DFT results

| Crystal | System | Method | Remark | Result |
|---|---|---|---|---|
| fluorinated monoclinic HfO2(001), with 7.6 bridging F per nm² | recoil ejection of Hf from the surface, kick 25° from the outward normal at a random open azimuth to the Hf atom, which has 4 Hf-O and 2 Hf-F bonds to the surface and lies 1.13 Å below the highest atom, 1.06 nm² cell at 0 K | HSE06 on r2SCAN geometries | not checked against measurements | frozen-atom removal energy (to take neutral Hf far away with every atom frozen) 25.63 eV |
| reconstructed NH2,NH-terminated amorphous Si3N4 after addition of HCl at 3.4 per nm² | recoil ejection of Cl from the surface, kick along the outward normal to the Cl atom, which has no covalent bonds to the surface and lies 1.36 Å below the highest atom, 1.16 nm² cell at 0 K | HSE06 on r2SCAN geometries | not checked against measurements; it's an ion on the surface but leaves neutral, so this includes moving an electron; a learned potential made the glass | frozen-atom removal energy (to take neutral Cl far away with every atom frozen) 5.26 eV |
| rearranged form of amorphous InGaZnO4 with OH, then modified (OH replaced by Br: 6.9 per nm²) | recoil ejection of InBr from the surface, kick along the outward normal to the group InBr as a whole, which has 3 In-O and 2 In-Br bonds to the surface and whose In lies 1.83 Å below the highest atom, 1.16 nm² cell at 0 K | PBEsol on r2SCAN geometries | not checked against measurements; a learned potential made the glass | frozen-atom removal energy (to take neutral InBr far away with every atom frozen) 6.29 eV |
| H-passivated Si0.5Ge0.5(100)-2×1 (one H on every dimer atom) after an uptake of 1.6 HF/nm² | recoil ejection of H from the surface, momentum imparted along the outward normal to the topmost atom, H, held to the surface by 1 H-Ge bond, 1.22 nm² surface cell at 0 K | RPBE on r2SCAN geometries | not checked against measurements | frozen-atom removal energy (to take neutral H far away with every atom frozen) 2.96 eV |
| Si(110), with one H on each top Si atom, then modified (added HF: 0.8 per nm²) | recoil ejection of F from the surface, kick along the outward normal to the F atom, which has 1 F-Si bond to the surface and is outermost, 1.25 nm² cell at 0 K | r2SCAN+rVV10 on r2SCAN geometries | the same calculation in r2SCAN missed its lab check on differences between elements' cohesive energies | frozen-atom removal energy (to take neutral F far away with every atom frozen) 6.11 eV |
| (110)-oriented molybdenum with 28.6 × 10¹⁴ hydrogen atoms/cm² added to its bare surface | recoil ejection of MoH2 from the surface, MoH2 pushed outward along the surface normal as a whole, 6 Mo-Mo and 5 Mo-H bonds to the substrate, Mo 1.59 Å under the highest atom, 0.84 nm² surface cell, 0 K | r2SCAN+rVV10 on r2SCAN geometries | the same calculation in r2SCAN missed its lab check on differences between elements' cohesive energies | frozen-atom removal energy (to take neutral MoH2 far away with every atom frozen) 7.58 eV |
| AlN(0001) with θ(F) = 3/4 ML, 1 ML being one per top Al | recoil ejection of F from the surface, momentum imparted along the outward normal to the topmost atom, F, held to the surface by 1 F-Al bond, 1.00 nm² surface cell at 0 K | PBEsol on r2SCAN geometries | not checked against measurements | frozen-atom removal energy (to take neutral F far away with every atom frozen) 7.18 eV |
| (100)-oriented aluminum with 0.8 × 10¹⁴ fluorine atoms/cm² added to its bare surface | recoil ejection of Al from the surface, out-of-plane outward kick to Al, surface bonds 8 Al-Al and 1 Al-F, 1.16 Å below the highest atom, 1.27 nm² cell, T 0 K | PBEsol on r2SCAN geometries | the same calculation in r2SCAN missed its lab check on differences between elements' cohesive energies | frozen-atom removal energy (to take neutral Al far away with every atom frozen) 4.67 eV |